Relaxed structures from a DFT study of Hf on Si's site next to a vacancy of O in SiO2 (P3221)

They can include metastable forms, forms that only their symmetry keeps from distorting, and reference structures, such as a clean host or a free molecule. Many lattices were held, and may come from another functional. Learned potentials proposed many of the starting structures, and made any amorphous part.

A supercell with the defect (1 Hf, 95 O and 47 Si atoms, charge +2), relaxed in r2SCAN:
143
Lattice="-12.2981 4.2602 0 -2.4596 -12.7805 0 7.3788 4.2602 10.8321" pbc="T T T"
Si -6.071 -10.475 0.018
Si -1.064 -1.999 0.047
Si -8.533 2.237 0.083
O -2.14 -6.154 0.343
O -11.933 -6.128 0.538
O -4.433 -1.903 0.528
O -4.594 -10.259 0.629
O -7.051 -6.032 0.599
O -9.456 -1.814 0.63
O -11.939 2.728 0.596
O -7.075 2.475 0.714
O -9.474 -6.951 1.025
O -4.581 -6.703 1.139
O -11.974 -2.395 1.136
O -2.121 -10.984 1.186
O -6.929 -2.454 1.189
O -4.591 1.794 1.194
O -9.544 1.836 1.291
O -1.932 -2.622 1.461
Si -1.2 -6.472 1.616
Si -10.923 -6.683 1.661
Si -3.583 -10.712 1.809
Si -6.053 -6.503 1.775
Si -8.42 -2.262 1.788
Si -11.003 2.186 1.822
Si -3.609 -2.233 1.866
Si -6.045 2.003 1.869
O 0.502 -3.411 2.306
O -11.495 -7.997 2.392
O -1.666 -7.772 2.427
O -8.876 -3.699 2.401
O -6.551 -7.874 2.467
O -4.082 -3.6 2.534
O -6.505 0.609 2.544
O -1.634 0.697 2.495
O -1.402 -5.163 2.581
Si -1.028 -3.633 2.704
O -10.784 -5.543 2.791
O -3.519 -9.568 2.946
O -6.02 -5.348 2.91
O -3.526 -1.02 2.893
O -8.409 -1.152 2.953
O 1.29 -1.021 3.036
O -5.98 3.149 3.008
Si -9.981 -4.311 3.376
Si -7.509 -8.474 3.623
Si -2.613 -8.397 3.576
Si -5.129 -4.225 3.625
Si -2.617 0.116 3.633
Si -9.956 4.318 3.636
Si -7.516 -0.006 3.654
O -11.011 -3.247 4.013
O -1.446 -3.005 4.093
O -8.472 -7.291 4.2
O -3.57 -7.276 4.218
O -6.07 -3.052 4.2
O -8.467 1.165 4.225
O -3.57 1.25 4.252
O 1.539 1.295 4.295
O -1.658 -8.995 4.748
O -9.288 -4.853 4.83
O -4.267 -4.827 4.838
O -1.736 -0.543 4.82
O -9.042 3.663 4.786
O -4.16 3.731 4.848
O -6.685 -0.63 4.902
Si -8.604 -6.252 5.411
Si -3.719 -6.221 5.431
Si -6.076 -2.018 5.449
Si -1.254 -1.988 5.362
Si -8.537 2.26 5.41
Si 1.317 2.424 5.418
Si -3.631 2.33 5.465
Hf 1.559 -7.681 5.921
O 0.274 -1.945 5.862
O -4.593 -1.786 6.028
O -7.188 -5.912 6.08
O -2.31 -5.924 6.138
O -9.432 -1.988 6.075
O -7.093 2.506 6.085
O -2.163 2.533 6.109
O 2.797 2.821 6.097
O -4.75 -6.808 6.529
O 2.74 -2.517 6.548
O -2.162 -2.529 6.573
O -4.631 1.782 6.611
O 0.337 1.887 6.581
O -7.16 6.013 6.567
O 0.078 -6.809 6.687
O -6.96 -2.657 6.664
Si 1.238 -2.359 7.104
Si -6.172 -6.503 7.207
Si -3.619 -2.284 7.226
Si -6.102 1.977 7.246
Si -1.148 1.994 7.25
Si 3.689 1.985 7.223
Si -1.363 -6.488 7.308
Si -8.42 -2.365 7.265
O 0.764 -3.76 7.747
O 3.036 0.616 7.697
O 3.093 -8.028 7.803
O -1.632 0.564 7.825
O -4.312 4.916 7.82
O -1.927 -7.88 7.882
O -4.152 -3.658 7.882
O -6.645 0.58 7.853
O 1.213 -1.19 8.239
O -6.045 -5.424 8.397
O -3.542 -1.151 8.373
O -6.045 3.074 8.444
O 3.77 3.065 8.433
O 3.916 -5.594 8.479
O -1.198 -5.41 8.491
O -1.113 3.007 8.513
Si 2.182 -0.088 8.9
Si -5.084 -4.293 9.038
Si -0.157 -4.276 8.974
Si -7.528 -0.075 9.036
Si -2.59 -0.013 9.006
Si -5.084 4.214 9.045
Si 2.23 -8.578 9.117
Si -0.206 4.192 9.122
O -1.014 -3.032 9.516
O 3.687 -3.292 9.615
O -3.516 1.148 9.641
O 1.369 -7.372 9.698
O -6.063 -3.172 9.671
O 1.345 1.064 9.655
O -6.003 5.323 9.829
O -1.14 5.261 9.879
O 3.206 -0.733 9.967
O 0.919 3.608 10.143
O -4.031 3.659 10.132
O -4.143 -4.944 10.185
O 0.779 -4.86 10.163
O -6.544 -0.612 10.201
O -1.691 -0.613 10.214
O 5.553 3.548 10.315
Si 3.712 -2.087 10.685
Si -6.055 -2.024 10.812
Si -1.115 -2.017 10.756
Si 1.405 2.212 10.786
Si -3.54 2.269 10.802

A supercell with the defect (1 Hf, 191 O and 95 Si atoms, charge +2), relaxed in r2SCAN:
287
Lattice="-12.2981 4.2602 -10.8321 2.4596 12.7805 -10.8321 2.4596 -4.2602 -16.2481" pbc="T T T"
O -6.071 11.649 -34.899
Si -3.617 10.746 -32.508
O -7.053 11.044 -31.88
O -2.15 10.988 -31.881
O -7.094 6.043 -31.301
O -4.612 10.285 -31.314
Si -8.565 6.252 -30.675
Si -6.084 10.519 -30.701
Si -1.16 10.496 -30.7
O -1.688 9.107 -30.077
O -6.659 9.155 -30.059
O -8.496 7.366 -29.494
O -3.551 7.354 -29.484
O -6.034 11.618 -29.508
Si -7.531 8.493 -28.878
Si -2.604 8.512 -28.886
Si -5.108 12.772 -28.879
O -3.536 9.672 -28.257
O 1.353 9.689 -28.27
O -6.034 5.387 -28.212
O -8.46 9.613 -28.128
O -4.106 12.182 -27.757
O -9.117 3.656 -27.714
O -6.546 7.911 -27.74
O -1.658 7.931 -27.713
Si -8.571 2.256 -27.12
Si -6.045 6.529 -27.072
Si -1.112 6.541 -27.106
Si -8.485 10.801 -27.065
Si -3.583 10.795 -27.104
O -9.507 6.609 -26.678
O -7.077 2.436 -26.528
O 0.354 6.776 -26.483
O -7.054 11.265 -26.522
O -4.578 6.729 -26.439
O -2.151 11.006 -26.408
O -4.636 10.317 -25.958
O -9.531 1.764 -25.915
O -2.088 6.022 -25.926
O -7.06 6.118 -25.874
O 0.316 10.28 -25.917
O -7.058 14.555 -25.9
O -9.31 10.132 -25.624
Si -6.064 1.84 -25.423
Si -8.583 6.296 -25.395
Si -6.068 10.68 -25.358
Si -3.549 6.236 -25.294
Si 1.318 6.275 -25.286
Si -8.528 14.792 -25.282
Si -1.133 10.501 -25.25
O -6.856 9.342 -24.861
O -6.63 0.512 -24.714
O -4.031 4.798 -24.697
O 0.757 4.901 -24.653
O -9.045 4.994 -24.587
O -1.649 9.114 -24.601
O 3.245 9.177 -24.609
O -9.034 13.397 -24.636
O -4.125 13.422 -24.627
O -8.772 7.62 -24.446
Si -8.372 9.152 -24.392
O -5.909 2.946 -24.252
O -1.104 3.115 -24.119
O -3.512 7.329 -24.109
O 1.373 7.395 -24.122
O -1.054 11.623 -24.088
O -6.011 11.701 -24.126
Si -5.093 4.178 -23.681
Si -7.526 -0.018 -23.473
Si -9.996 4.321 -23.467
Si -0.162 4.264 -23.49
Si -2.606 8.494 -23.452
Si 2.299 8.538 -23.463
Si -5.061 12.828 -23.449
O -6.084 5.259 -23.014
O -8.725 9.809 -22.996
O -3.565 1.189 -22.883
O -8.346 1.196 -22.779
O -1.123 5.385 -22.825
O 3.81 5.416 -22.834
O -3.555 9.65 -22.845
O 1.35 9.673 -22.821
O -6.005 13.965 -22.809
O -6.574 -0.642 -22.327
O -9.05 3.691 -22.308
O 0.786 3.658 -22.331
O 3.228 7.919 -22.289
O -4.154 12.155 -22.298
O -9.089 12.255 -22.251
O -4.346 3.652 -22.244
O -1.71 7.878 -22.248
Si -3.656 2.241 -21.679
Si 1.291 2.272 -21.679
Si -1.101 6.507 -21.665
Si 3.775 6.535 -21.669
Si -8.604 10.814 -21.707
Si -3.633 10.76 -21.669
Si -8.521 2.327 -21.647
Si 1.308 10.768 -21.634
Si -6.093 15.089 -21.644
O -7.095 10.888 -21.162
Hf -5.71 5.176 -21.113
O 0.392 6.747 -21.114
O 2.736 2.508 -21.005
O -2.224 2.551 -21.03
O -7.042 2.714 -20.988
O -4.448 6.661 -21.014
O -9.603 6.835 -20.975
O -2.179 10.998 -21.011
O -9.531 15.319 -21.029
O -4.657 1.73 -20.514
O -9.488 1.802 -20.46
O 0.253 1.781 -20.537
O 2.819 6.028 -20.46
O -4.646 10.237 -20.521
O -9.553 10.262 -20.53
O 0.293 10.277 -20.477
O -7.086 14.584 -20.471
O -1.979 5.978 -20.389
O -7.218 5.981 -20.324
Si -1.195 2.012 -19.884
Si 1.329 6.253 -19.892
Si -6.125 10.476 -19.921
Si -6.096 1.993 -19.845
Si -8.689 6.3 -19.761
Si -3.439 6.292 -19.807
Si -1.172 10.511 -19.847
Si -8.556 14.806 -19.843
O -6.696 0.644 -19.258
O -1.734 0.628 -19.259
O -4.234 4.877 -19.331
O 0.782 4.876 -19.251
O 3.191 0.606 -19.219
O -9.256 4.901 -19.203
O -6.671 9.12 -19.24
O -1.682 9.11 -19.22
O -9.077 13.41 -19.225
O -4.18 13.404 -19.243
O 3.332 9.055 -19.11
O -6.083 11.647 -18.805
O -3.58 -1.162 -18.7
O 1.317 -1.197 -18.68
O -1.134 3.141 -18.726
O -5.976 3.164 -18.725
O 1.325 7.387 -18.735
O -1.124 11.609 -18.662
O -10.976 3.038 -18.619
O -8.577 7.402 -18.59
O -3.417 7.272 -18.546
Si -2.635 -0.014 -18.076
Si 2.241 -0.03 -18.073
Si -0.159 4.259 -18.092
Si -5.125 12.747 -18.106
Si -10.004 12.789 -18.054
Si -10.092 4.234 -17.999
Si -5.033 4.261 -17.999
Si -7.568 8.533 -18.027
Si -2.515 8.505 -17.981
Si 2.248 8.502 -18.035
Si -0.2 12.779 -18.043
O 1.222 1.087 -17.496
O -8.493 1.138 -17.401
O -3.581 1.136 -17.444
O -5.949 5.409 -17.378
O -1.07 5.412 -17.421
O -8.468 9.695 -17.375
O 1.349 9.691 -17.437
O -6.049 13.873 -17.41
O -11.033 5.353 -17.337
O -3.51 9.585 -17.343
O -4.188 12.086 -16.967
O -1.694 -0.603 -16.903
O -4.029 3.649 -16.924
O 0.76 3.618 -16.926
O -9.062 3.654 -16.891
O -6.576 7.909 -16.905
O -1.492 7.942 -16.857
O -9.076 12.192 -16.871
O 0.76 12.187 -16.881
O 2.99 7.796 -16.751
Si -1.157 -1.987 -16.26
Si -3.571 2.234 -16.262
Si 1.261 2.201 -16.336
Si 1.294 10.802 -16.255
Si -8.533 2.275 -16.247
Si -11.017 6.52 -16.217
Si -1.05 6.518 -16.246
Si -6.043 6.553 -16.22
Si -8.549 10.814 -16.216
Si -3.626 10.765 -16.24
O -7.049 2.492 -15.651
O 0.476 6.628 -15.651
O 0.303 -1.74 -15.615
O -2.102 2.436 -15.645
O -9.532 6.742 -15.624
O -4.565 6.761 -15.602
O -2.17 11.049 -15.601
O 2.768 11.005 -15.626
O -7.09 11.052 -15.572
O -4.593 1.778 -15.103
O 0.355 1.765 -15.068
O -7.058 6.042 -15.077
O -2.055 6.079 -15.064
O -4.628 10.281 -15.069
O 0.301 10.286 -15.088
Si -6.057 2.01 -14.465
Si 1.306 -2.235 -14.448
Si -1.121 1.975 -14.444
Si -8.534 6.257 -14.448
Si -3.546 6.259 -14.445
Si -6.086 10.518 -14.422
Si -1.163 10.525 -14.447
Si 1.32 6.246 -14.349
O -4.031 4.834 -13.86
O -1.638 0.608 -13.772
O -9.056 4.87 -13.811
O -6.624 9.132 -13.796
O -1.675 9.119 -13.836
O 0.85 4.869 -13.701
O 1.4 -1.092 -13.302
O -10.942 3.117 -13.281
O -5.985 3.145 -13.325
O -1.095 3.142 -13.321
O -8.488 7.371 -13.277
O -3.522 7.354 -13.259
O 1.401 7.427 -13.285
O -1.106 11.613 -13.253
Si -10.016 4.278 -12.651
Si -5.014 4.269 -12.701
Si -2.584 -0.008 -12.609
Si -0.2 4.26 -12.598
Si -7.554 8.513 -12.627
Si -2.603 8.532 -12.648
Si 2.31 8.602 -12.618
Si -0.18 12.782 -12.638
O -10.991 5.417 -12.054
O -5.924 5.471 -12.141
O -3.534 1.141 -11.993
O 1.354 1.182 -11.975
O -1.12 5.451 -12.032
O -3.538 9.692 -12.035
O 1.354 9.743 -12.027
O -4.139 3.649 -11.493
O -9.094 3.684 -11.46
O -6.622 7.899 -11.455
O -1.67 7.943 -11.463
O -1.647 -0.609 -11.431
O 0.682 3.65 -11.403
O 0.752 12.214 -11.443
Si -6.055 6.494 -10.903
Si -3.625 2.268 -10.834
Si 1.25 2.272 -10.786
Si -1.166 6.548 -10.835
Si 1.299 10.832 -10.822
O -7.087 2.548 -10.185
O -2.169 2.52 -10.187
O -4.629 6.745 -10.198
O 0.303 6.754 -10.205
O 0.316 -1.865 -10.141
O -7.075 5.844 -9.822
O -4.636 1.771 -9.675
O -2.158 6.028 -9.673
O 0.33 10.284 -9.651
O 0.268 1.72 -9.634
Si 1.327 -2.324 -8.968
Si -6.095 2.008 -9.029
Si -1.195 1.989 -9.009
Si 1.291 6.247 -9.027
Si -3.621 6.253 -9.036
O -1.745 0.606 -8.396
O -4.137 4.869 -8.388
O 0.765 4.864 -8.387
O 1.378 7.366 -7.865
O -6.021 3.112 -7.846
O -1.111 3.101 -7.84
Si -0.167 4.25 -7.214
Si -5.079 4.26 -7.229
O -3.597 1.152 -6.585
O -1.099 5.406 -6.584
O 0.77 3.639 -6.046
O -4.17 3.667 -6.031
Si -3.628 2.269 -5.416
O -2.153 2.485 -4.8
O -4.606 1.764 -4.232
O 0.308 1.776 -4.193
Si -1.181 1.966 -3.614
O -1.711 0.573 -3.002

A supercell with the defect (1 Hf, 192 O and 95 Si atoms), relaxed in r2SCAN:
288
Lattice="-12.2981 4.2602 -10.8321 2.4596 12.7805 -10.8321 2.4596 -4.2602 -16.2481" pbc="T T T"
O -6.016 11.623 -34.961
Si -3.626 10.783 -32.495
O -7.091 11.072 -31.88
O -2.168 11.019 -31.847
O -4.643 10.287 -31.34
Si -8.507 6.209 -30.688
Si -6.105 10.539 -30.706
Si -1.155 10.514 -30.692
O -9.086 4.846 -30.058
O -6.643 9.163 -30.063
O -1.676 9.13 -30.048
O -3.499 7.332 -29.488
O -8.469 7.357 -29.547
O -6.027 11.647 -29.531
Si -7.552 8.517 -28.895
Si -2.586 8.508 -28.865
Si -5.075 12.777 -28.888
O -5.995 5.408 -28.258
O 1.35 9.695 -28.267
O -8.497 9.641 -28.226
O -3.542 9.642 -28.233
O -9.07 3.647 -27.709
O -6.594 7.904 -27.742
O -1.633 7.919 -27.698
O -4.144 12.149 -27.727
O -9.08 12.156 -27.721
Si -8.528 2.265 -27.076
Si -6.063 6.527 -27.091
Si -1.116 6.532 -27.053
Si -8.547 10.776 -27.075
Si -3.615 10.771 -27.076
O -9.524 6.751 -26.45
O -7.065 2.51 -26.439
O -4.601 6.763 -26.45
O 0.347 6.766 -26.408
O -7.08 11.019 -26.449
O -2.155 11.019 -26.436
O -9.527 1.758 -25.909
O -7.061 6.028 -25.919
O -2.134 6.033 -25.898
O 2.836 6.071 -25.861
O -4.619 10.276 -25.909
O 0.308 10.287 -25.914
O -7.067 14.538 -25.908
Si -6.074 1.995 -25.269
Si -8.525 6.255 -25.279
Si -3.607 6.259 -25.277
Si -6.082 10.523 -25.276
Si -1.153 10.515 -25.27
Si -8.524 14.783 -25.259
Si 1.357 6.296 -25.233
O -4.12 13.38 -24.657
O -6.621 0.616 -24.64
O -9.051 4.874 -24.634
O -4.138 4.875 -24.641
O 0.844 4.898 -24.613
O -6.617 9.147 -24.628
O -1.68 9.126 -24.643
O 3.242 9.152 -24.617
O -9.069 13.403 -24.625
O -6.003 3.11 -24.102
O -1.045 3.128 -24.126
O -8.47 7.369 -24.109
O -3.555 7.372 -24.105
O 1.396 7.409 -24.058
O -6.013 11.646 -24.114
O -1.097 11.622 -24.091
Si -7.551 -0.006 -23.475
Si -9.992 4.268 -23.466
Si -5.069 4.262 -23.469
Si -0.103 4.259 -23.468
Si -7.545 8.52 -23.461
Si -2.614 8.518 -23.471
Si -5.062 12.787 -23.485
Si 2.28 8.609 -23.436
O 1.302 9.772 -22.891
O -5.977 13.96 -22.861
O -8.491 1.134 -22.829
O -3.555 1.151 -22.833
O -6.011 5.405 -22.83
O -1.043 5.396 -22.815
O 3.511 5.683 -22.758
O -8.494 9.646 -22.808
O -3.545 9.667 -22.828
O -6.61 -0.616 -22.311
O -9.065 3.642 -22.298
O 0.833 3.617 -22.316
O -4.127 3.655 -22.302
O -6.6 7.908 -22.301
O -1.675 7.899 -22.31
O -9.088 12.142 -22.301
O -4.14 12.171 -22.308
O 3.174 8.155 -22.157
Si 1.348 2.218 -21.697
Si -8.548 2.252 -21.661
Si -3.604 2.268 -21.664
Si -6.077 6.523 -21.662
Si -1.142 6.523 -21.66
Si -3.619 10.786 -21.664
Si 1.28 10.833 -21.666
Si 3.673 6.739 -21.557
Si -8.564 10.767 -21.644
O 2.829 2.445 -21.072
O -9.486 15.407 -21.114
O -7.082 2.482 -21.026
O -2.133 2.489 -21.038
O -9.547 6.774 -21.022
O -4.614 6.757 -21.025
O 0.309 6.783 -21.003
O -7.102 11.019 -21.012
O -2.163 11.027 -21.014
O -9.552 1.748 -20.496
O 0.34 1.74 -20.522
O -4.606 1.77 -20.496
O -7.083 6.023 -20.498
O -2.15 6.016 -20.501
O -9.553 10.248 -20.465
O -4.628 10.284 -20.506
O 0.298 10.294 -20.498
O -6.996 14.664 -20.537
O 2.781 6.223 -20.313
Si -8.486 14.85 -19.966
Si -6.072 1.992 -19.861
Si -1.123 1.985 -19.878
Si -8.545 6.262 -19.859
Si -3.612 6.251 -19.862
Si -6.086 10.521 -19.858
Si -1.163 10.512 -19.852
Si 1.265 6.328 -19.782
O -9.019 13.424 -19.465
O -6.592 0.606 -19.221
O -1.663 0.61 -19.228
O -9.072 4.876 -19.226
O -4.138 4.864 -19.229
O 0.786 4.905 -19.197
O -6.611 9.137 -19.218
O -1.684 9.117 -19.234
O 3.192 9.133 -19.218
O -4.142 13.402 -19.224
O 1.351 -1.17 -18.677
O -3.538 -1.149 -18.694
O -10.935 3.101 -18.692
O -6.014 3.11 -18.694
O -1.057 3.105 -18.713
O -8.475 7.375 -18.687
O -3.551 7.362 -18.69
O -6.01 11.638 -18.692
O -1.106 11.603 -18.659
O 1.241 7.438 -18.607
Si -2.608 0.006 -18.062
Si -9.999 4.25 -18.057
Si -5.077 4.259 -18.06
Si -2.615 8.513 -18.057
Hf -10.167 12.784 -18.057
Si -5.071 12.781 -18.052
Si -0.169 12.768 -18.052
Si 2.286 -0.017 -18.048
Si -0.151 4.259 -18.047
Si -7.539 8.522 -18.047
Si 2.266 8.543 -18.026
O -8.464 1.145 -17.412
O 1.359 1.145 -17.426
O -3.556 1.153 -17.438
O -10.939 5.388 -17.407
O -6.012 5.41 -17.428
O -1.105 5.393 -17.409
O -8.467 9.669 -17.388
O -3.551 9.664 -17.422
O 1.374 9.717 -17.385
O -6.01 13.923 -17.409
O -1.68 -0.592 -16.879
O -9.057 3.643 -16.892
O 0.781 3.645 -16.877
O -4.141 3.652 -16.889
O -6.595 7.91 -16.886
O -1.682 7.905 -16.886
O -4.142 12.158 -16.881
O 0.773 12.201 -16.864
O -9.009 12.137 -16.659
Si -1.157 -1.984 -16.251
Si -3.609 2.264 -16.263
Si 1.31 2.255 -16.252
Si -10.992 6.518 -16.253
Si -6.067 6.523 -16.257
Si -3.587 10.78 -16.251
Si -8.529 2.263 -16.246
Si -1.157 6.52 -16.248
Si 1.316 10.826 -16.217
Si -8.478 10.714 -16.146
O -2.109 11.024 -15.65
O 0.31 -1.764 -15.617
O -7.065 2.501 -15.611
O -2.138 2.484 -15.638
O -9.526 6.782 -15.633
O -4.604 6.755 -15.622
O 0.308 6.752 -15.617
O -6.99 10.905 -15.568
O 2.782 11.056 -15.589
O 0.318 1.731 -15.089
O -4.599 1.763 -15.088
O -7.066 6.023 -15.089
O -2.151 6.023 -15.073
O 2.764 6.024 -15.059
O -9.481 10.165 -14.997
O -4.524 10.26 -15.037
O 0.333 10.309 -15.041
Si -1.152 1.959 -14.469
Si -8.531 6.272 -14.465
Si 1.309 -2.254 -14.443
Si -6.061 1.994 -14.449
Si -3.616 6.26 -14.442
Si 1.295 6.26 -14.435
Si -5.988 10.457 -14.39
Si -1.15 10.528 -14.446
O -9.085 4.886 -13.86
O -1.695 0.58 -13.833
O -4.146 4.878 -13.801
O 0.761 4.878 -13.795
O -1.685 9.142 -13.819
O -6.513 9.077 -13.745
O 1.367 -1.131 -13.282
O -6.003 3.104 -13.274
O -1.087 3.059 -13.294
O -8.461 7.372 -13.282
O -3.566 7.389 -13.285
O 1.343 7.393 -13.283
O -1.128 11.647 -13.278
O -10.905 3.108 -13.25
Si -0.191 4.233 -12.658
Si -9.973 4.28 -12.656
Si -2.633 0.011 -12.643
Si -5.076 4.259 -12.632
Si -7.521 8.502 -12.618
Si -2.613 8.524 -12.648
Si 2.289 8.524 -12.63
Si -0.185 12.794 -12.65
O -1.218 5.338 -12.079
O -3.572 1.173 -12.033
O 1.369 1.155 -11.995
O -10.912 5.414 -11.999
O -6.017 5.406 -11.997
O -3.519 9.673 -11.972
O 1.37 9.679 -11.972
O 0.739 3.647 -11.469
O -8.964 3.708 -11.53
O -4.146 3.655 -11.454
O -1.669 7.876 -11.504
O 0.735 12.185 -11.471
O -1.706 -0.546 -11.437
O -6.631 7.89 -11.419
Si -8.453 2.322 -10.885
Si -1.194 6.455 -10.912
Si -3.61 2.264 -10.838
Si 1.286 2.269 -10.824
Si -6.079 6.504 -10.812
Si 1.328 10.83 -10.836
O 0.321 6.564 -10.379
O 0.29 -1.747 -10.199
O -6.988 2.513 -10.24
O -2.14 2.486 -10.211
O -4.612 6.753 -10.189
O 0.3 1.743 -9.652
O -2.149 6.004 -9.688
O -4.575 1.742 -9.648
O -7.069 5.988 -9.643
Si 1.207 6.054 -9.13
Si 1.28 -2.271 -9.032
Si -1.174 1.947 -9.03
Si -6.045 1.995 -9.032
Si -3.6 6.258 -9.03
O 0.709 4.636 -8.533
O -1.707 0.548 -8.427
O -4.13 4.883 -8.378
O -6 3.114 -7.866
O 1.037 7.109 -7.929
O -1.161 3.01 -7.807
Si -0.188 4.175 -7.258
Si -5.074 4.265 -7.221
O -3.557 1.154 -6.602
O -1.076 5.368 -6.627
O 0.776 3.63 -6.08
O -4.143 3.653 -6.049
Si -3.615 2.263 -5.425
O -2.155 2.498 -4.782
O -4.618 1.753 -4.263
O 0.31 1.769 -4.241
Si -1.16 1.99 -3.613
O -1.695 0.602 -2.988
